DFT results

PET-OMAD-S (machine-learned potential) gives Al5AsP4 in No. 8 a volume of 21 Å³ per atom.